* MgRh2 [Fd-3m], Pt_Rh, substituted fraction x = 1/16: r2SCAN+SOC substitution energy -0.65 eV